DFT results

Formula & Space group & Case & Theory & Exfoliation energy (HSE06, no vdW correction) [meV/Å²] \\
\hline
WSi2N4 & R3m & scheme: MBD-FI, parts: layers & HSE06 without dispersion (on r2SCAN+rVV10's structures) & -4.1 \\
Co4(HPO2Cl)(H2PO2)3Cl4·4H2O & P1 & scheme: MBD-FI, parts: layers & HSE06 without dispersion (on r2SCAN+U+rVV10's structures) & -2.3 \\
V2O5 & Pnma & scheme: MBD-FI, parts: layers & HSE06 without dispersion (on r2SCAN+U+rVV10's structures) & -3.3 \\
ZrCl4 & P21212 & scheme: MBD-FI, parts: layers & HSE06 without dispersion (on r2SCAN+rVV10's structures) & -2.9 \\
V2HgO6 & P-1 & scheme: MBD-FI, parts: layers & HSE06 without dispersion (on r2SCAN+rVV10's structures) & 6.9 \\
Mo2Sb2O11 & R32 & scheme: MBD-FI, parts: layers & HSE06 without dispersion (on r2SCAN+rVV10's structures) & 2.4 \\
Re3Mo2O2N8H5 & Cm & scheme: MBD-FI, parts: layers & HSE06 without dispersion (on r2SCAN+rVV10's structures) & 81.2 \\
Zr(CO3)(OH)2 & P21 & scheme: MBD-FI, parts: layers & HSE06 without dispersion (on r2SCAN+rVV10's structures) & 58.2 \\
Cu2BiSbS4 & Pmn21 & scheme: MBD-FI, parts: layers & HSE06 without dispersion (on r2SCAN+D4's structures) & 31.8 \\
Zr2TeI2 & P63/mmc & scheme: MBD-FI, parts: layers & the tool for HSE06 with many-body dispersion & -1.8 \\
β-GaS & P63/mmc & scheme: MBD-FI, parts: layers & HSE06 without dispersion (on r2SCAN+rVV10's structures) & -2.3 \\
rhombohedral BS & - & scheme: MBD-FI, parts: layers & the tool for HSE06 with many-body dispersion & -4.5 \\
CrOF & P-3 & scheme: MBD-FI, parts: layers & HSE06 without dispersion (on r2SCAN+U+rVV10's structures) & -4.4 \\
LiBiO4H2 & C2/m & scheme: MBD-FI, parts: layers & HSE06 without dispersion (on r2SCAN+rVV10's structures) & 28.4 \\
MnSi2O6 & P-1 & scheme: MBD-FI, parts: layers & HSE06 without dispersion (on r2SCAN+U+rVV10's structures) & -3.1 \\
ZrBi3 & P21/m & scheme: MBD-FI, parts: layers & HSE06 without dispersion (on r2SCAN+D4's structures) & 12.5 \\